Simulation summary

Within r²SCAN+U, with Gd³⁺ and U = 5 eV, NaGdSiSe4 (space group Pnma) (U: 5, valence: 3) is found to have a r2SCAN+U band gap including 4f electrons of 1.88 eV.
Within r²SCAN+U, with Eu²⁺ and U = 5 eV, C2 Eu1 O6 Sr1 (space group Pmm2, No. 25) is found to have a r2SCAN+U band gap including 4f electrons of 3.57 eV.
Within r²SCAN+U, with Eu²⁺ and U = 5 eV, Eu1 N1 O2 P1 (space group Cmc2₁, No. 36) is found to have a r2SCAN+U band gap including 4f electrons of 2.38 eV.
Ba2EuTaO6 (space group R-3) (U: 5, valence: 3) was studied in r²SCAN+U, with Eu³⁺ and U = 5 eV, where its r2SCAN+U band gap including 4f electrons equals 2.60 eV.
Within r²SCAN+U, with Eu²⁺ and U = 5 eV, EuH2B2O3 (space group P321) is found to have a r2SCAN+U band gap including 4f electrons of 3.24 eV.
Within r²SCAN+U, with Eu²⁺ and U = 5 eV, Eu3SnTeI6 (space group R3m) is found to have a r2SCAN+U band gap including 4f electrons of 2.42 eV.
Eu1 Te1 (space group P6₃/mmc, No. 194) was studied in r²SCAN+U, with Eu²⁺ and U = 5 eV, where its r2SCAN+U band gap including 4f electrons equals 1.27 eV.
Within r²SCAN+U, with Eu²⁺ and U = 5 eV, C1 Eu2 F2 N2 (space group I4/mmm, No. 139) is found to have a r2SCAN+U band gap including 4f electrons of 1.62 eV.